{"formula": "Mn2Sb2O5", "sg": "P-3m1", "case": "at 4.5 GPa", "xc": "PBE+D2", "total magnetic moment per atom [μ_B/atom]": 1.11}